Calculations on LiV6O13 (C2/m) with r²SCAN+U yield a N(EF) of 0.092 per eV per atom.